DFT results

gas-phase reaction Ru(tmm)(CO)2 + Si(OH)(CH3)(OSiH3)2 → RuH(OSi(CH3)(OSiH3)2)(tmm)(CO)2, second reactant: a molecular model of a silanol beside a methyl; surface modeled: a low-k organosilicate; tmm: trimethylenemethane | PBE0-D3(BJ)//ωB97X-D3(BJ) (remark: not checked against measurements) | transition-state enthalpy relative to the separated reactants at 298 K for the triplet pathway 216.5 kJ/mol
gas-phase reaction PCl3 + NH3 → PCl2(NH2) + HCl | ωB97M(2)//PBE0-D3(BJ) (remark: not checked against measurements; the barrier from the reactants' complex may be much higher) | enthalpy of activation at 298 K (one step, relative to separated reactants) 38.1 kJ/mol
gas-phase oxidative addition MoCp2 + CH4 → MoH(CH3)Cp2 | ωB97M-V//ωB97X-D3(BJ) (remark: this method missed its lab check on activation energies) | transition-state enthalpy relative to the separated reactants at 298 K for the triplet pathway 165.5 kJ/mol
protolytic ligand substitution of MoCl4(g) with (CH3)3CNH2(g) that produces Mo((CH3)3CNH)Cl3(g) and releases HCl(g) | PBE0-D3(BJ)//ωB97X-D3(BJ) (remark: the same calculation in ωB97M-V missed its lab check on activation energies) | transition-state enthalpy relative to the separated reactants at 298 K for the triplet pathway 23.7 kJ/mol